Computed values

| Formula | Space group | System | Theory | Remark | Result |
|---|---|---|---|---|---|
| V2RhPt | P4/mmm | - | PBEsol | - | D(E) averaged from about 0.4 eV below to about 0.4 eV above E_F 0.887 states/eV per atom |
| PtRhB2 | #22 | - | PBEsol | doubtful: it relaxed to a cell whose proportions differ from the given one's by over 8% | D(E) averaged from about 0.4 eV below to about 0.4 eV above E_F 0.471 states/eV per atom; ω_max(Γ) of the simulation cell 793.5 cm^-1; PtB–RhB mixing energy (I4/mmm endmembers as reference) 6.860 meV per atom |
| Lu8Si5C | #82 | - | r²SCAN | - | D(E) averaged from about 0.4 eV below to about 0.4 eV above E_F 0.310 states/eV per atom |
| AgSbSe3 | #63 | - | BLYP | - | D(E) averaged from about 0.4 eV below to about 0.4 eV above E_F 0.256 states/eV per atom |
| Pd10ZnAg | #12 | - | HSE06 | - | D(E) averaged from about 0.4 eV below to about 0.4 eV above E_F 0.840 states/eV per atom |
| TaNb3V4Al4 | #25 | - | optB86b-vdW | - | D(E) averaged from about 0.4 eV below to about 0.4 eV above E_F 0.891 states/eV per atom |
| Hf4SnPbAs6 | #121 | +1.6% (100) biaxial strain, out-of-plane dimension fixed | HSE06 | doubtful | D(E) averaged from about 0.4 eV below to about 0.4 eV above E_F 0.360 states/eV per atom; strain energy per atom 8.709 meV per atom |
| WIn2SbO8 | #65 | - | vdW-DF-C09 | - | D(E) averaged from about 0.4 eV below to about 0.4 eV above E_F 0.099 states/eV per atom |
| MgSc2In3 | P2/m | - | HISS | - | D(E) averaged from about 0.4 eV below to about 0.4 eV above E_F 0.462 states/eV per atom |
| Hf3Au6Zn2Ga | #71 | - | PBEsol | - | D(E) averaged from about 0.4 eV below to about 0.4 eV above E_F 0.324 states/eV per atom |
| Au4SnSiBi4 | #6 | - | HISS | - | D(E) averaged from about 0.4 eV below to about 0.4 eV above E_F 0.285 states/eV per atom |
| PtCuTe4 | #10 | - | r²SCAN | - | D(E) averaged from about 0.4 eV below to about 0.4 eV above E_F 0.466 states/eV per atom |
| L12 PtPd3 | Pm-3m | - | PBEsol | - | D(E) averaged from about 0.4 eV below to about 0.4 eV above E_F 1.618 states/eV per atom |
| Ta2TiCo9 | #164 | under biaxial strain of -3% in the (0001) plane | HSE06 | - | D(E) averaged from about 0.4 eV below to about 0.4 eV above E_F 0.265 states/eV per atom; strain energy per atom 42.38 meV per atom; mean in-plane stress σ_∥ (positive = tensile) -21.23 GPa |
| TiPd4 | #87 | - | MS-PBEl | - | D(E) averaged from about 0.4 eV below to about 0.4 eV above E_F 0.877 states/eV per atom |
| A15 Nb3Bi | - | - | rev-vdW-DF2 | - | D(E) averaged from about 0.4 eV below to about 0.4 eV above E_F 0.708 states/eV per atom; ω_max(Γ) of the simulation cell 203.2 cm^-1 |
| TaCo2 | #2 | - | r²SCAN | doubtful: the cell isn't fully relaxed | D(E) averaged from about 0.4 eV below to about 0.4 eV above E_F 0.541 states/eV per atom; spin polarisation near the Fermi level 15.95 %; max. atomic spin moment m_s 1.541 μB |
| YNbSe4 | #15 | - | LDA | - | D(E) averaged from about 0.4 eV below to about 0.4 eV above E_F 0.153 states/eV per atom |
| MnAl12 | Im-3 | - | MGGAC | - | D(E) averaged from about 0.4 eV below to about 0.4 eV above E_F 0.230 states/eV per atom |
| Ru3TiAl2 | #164 | - | LDA | - | D(E) averaged from about 0.4 eV below to about 0.4 eV above E_F 0.620 states/eV per atom; G_VRH 113.5 GPa; Hill Young's modulus E_H 293.8 GPa; ω_max(Γ) of the simulation cell 356.6 cm^-1; RuAl–RuTi mixing energy (Pm-3m endmembers as reference) -47.48 meV per atom; isotropic Poisson ratio (VRH) 0.295 |
| Cs2KRbO4Cl2 | #8 | - | r²SCAN | doubtful: the average over energy may be far from the value at the Fermi level itself, and can even change the other way | D(E) averaged from about 0.4 eV below to about 0.4 eV above E_F 1.051 states/eV per atom |
| TaNbN2 | Amm2 | - | PBEsol | - | D(E) averaged from about 0.4 eV below to about 0.4 eV above E_F 0.197 states/eV per atom; G_VRH 221.4 GPa; Hill Young's modulus E_H 549.1 GPa; ω_max(Γ) of the simulation cell 668.0 cm^-1; NbN–TaN mixing energy (P63/mmc endmembers as reference) -5.440 meV per atom; isotropic Poisson ratio (VRH) 0.240 |
| NiPb4 | #69 | - | PBEsol | - | D(E) averaged from about 0.4 eV below to about 0.4 eV above E_F 0.585 states/eV per atom; ω_max(Γ) of the simulation cell 139.5 cm^-1 |
| Au3Ga | #221 | - | r²SCAN | - | D(E) averaged from about 0.4 eV below to about 0.4 eV above E_F 0.355 states/eV per atom; ω_max(Γ) of the simulation cell 158.5 cm^-1 |
| Co3Pt3Ni2 | #69 | - | LDA | - | D(E) averaged from about 0.4 eV below to about 0.4 eV above E_F 1.385 states/eV per atom; spin polarisation near the Fermi level -55.29 %; max. atomic spin moment m_s 1.877 μB |
| LaCo3Al2 | #191 | - | HSE06 | - | D(E) averaged from about 0.4 eV below to about 0.4 eV above E_F 0.394 states/eV per atom; spin polarisation near the Fermi level 26.54 %; max. atomic spin moment m_s 1.889 μB |
| Pt3Al | R-3m | - | HSE12s | - | D(E) averaged from about 0.4 eV below to about 0.4 eV above E_F 0.482 states/eV per atom |
| V6Mn4CoPd | I4/mmm | - | r²SCAN | doubtful | D(E) averaged from about 0.4 eV below to about 0.4 eV above E_F 0.754 states/eV per atom; spin polarisation near the Fermi level 17.65 %; G_VRH 71.68 GPa; Hill Young's modulus E_H 173.6 GPa; ω_max(Γ) of the simulation cell 294.3 cm^-1; max. atomic spin moment m_s 2.843 μB |
| WNbS2Te2 | #8 | - | HSE06 | - | D(E) averaged from about 0.4 eV below to about 0.4 eV above E_F 0.377 states/eV per atom |
| NiPd2Cu3P6 | #148 | - | r²SCAN | - | D(E) averaged from about 0.4 eV below to about 0.4 eV above E_F 0.374 states/eV per atom; ω_max(Γ) of the simulation cell 334.4 cm^-1; NiCuP2–PdCuP2 mixing energy (P-3m1 endmembers as reference) 18.04 meV per atom |
| NiGe2 | #225 | - | PBEsol | doubtful | D(E) averaged from about 0.4 eV below to about 0.4 eV above E_F 0.338 states/eV per atom |
| NbF4 | #139 | - | r2SCAN+D3(BJ) | - | D(E) averaged from about 0.4 eV below to about 0.4 eV above E_F 0.500 states/eV per atom |